Calculated properties

r²SCAN+rVV10 gives MgNi5As4 (Pmmn, No. 59) a magnetic moment of 0.0 μB/atom.

r2SCAN predicts that Nb2Te5 (P21/m, No. 11) has a magnetic moment of 0.0 μB/atom.

r2SCAN predicts that Sc2Zr (Cmcm, No. 63) (remark: the magnetic order is undecided) has a magnetic moment of 0.2 μB/atom.

HSE06 predicts that Li5In2VS8 (P-42m, No. 111) has a magnetic moment of 0.0 μB/atom.

r2SCAN gives Hf4Zr3N (P63/m, No. 176) a magnetic moment of 0.0 μB/atom.

r2SCAN predicts that Mn2Pd6B (P4/mmm, No. 123) has a magnetic moment of 1.0 μB/atom.

r2SCAN gives Cu5MoO4 (P4/mmm, No. 123) a magnetic moment of 0.0 μB/atom.

rev-vdW-DF2 predicts that GeAs2S (R3m, No. 160) has a magnetic moment of 0.0 μB/atom.